r²SCAN+rVV10 run on titanium dioxide (101) (rutile type) with an iron(110) overlayer finished: equilibrium interfacial distance d_0 = 1.59 angstrom